DFT results

[PBE0-D3(BJ)//ωB97X-D3(BJ)] gas-phase abstraction Si(CH3)3(N(CH3)2) + H → Si(CH2)(CH3)2(N(CH3)2) + H2: ΔH of reaction at 298 K = -5.2 kJ mol⁻¹
[r2SCAN-D4//ωB97X-D3(BJ)] reaction of Rh(CH₂CHCH₂)₃ with H₂O₂ to form Rh(CH₂CHCH₂)₂(OOH) and CH₃CHCH₂ in the gas phase (remark: the same calculation in ωB97M-V missed its lab check on transition metals' reaction enthalpies): ΔH of reaction at 298 K = 16.1 kJ mol⁻¹
[RPBE//PBE0-D3(BJ)] gas-phase reaction CH3CHCCCH2 → CH2CHCCCH2 + H: molar reaction enthalpy at 298 K = 305.0 kJ mol⁻¹
[optB88-vdW//PBE0-D3(BJ)] gas-phase reaction Mo(CH2CHCH2)4 → Mo(CH2CHCH2)2 + CH2CHCH2CH2CHCH2 (remark: not checked against measurements; a ground state's spin is unsure): molar reaction enthalpy at 298 K = 236.8 kJ mol⁻¹